Q: What does MS2 give for B3 TiN (remark: doubtful: it includes the strain energy of another functional's geometry)?
A: The relative energy E_rel vs. the WC-type polymorph is 26.23 meV per atom.